Computed values

orthorhombic cesium erbium cadmium telluride CsErCdTe₃ (Cmcm) | r²SCAN+rVV10 | formation energy -1.29 eV per atom
monoclinic SrCuSbOSe₂ (P2₁/m) | r²SCAN+rVV10 | formation energy -1.33 eV per atom